Crystal	Space group	Method	Average DOS within approximately ±0.4 eV of the Fermi level [states/eV per atom]
LaNiZn	#189	r2SCAN meta-GGA	0.652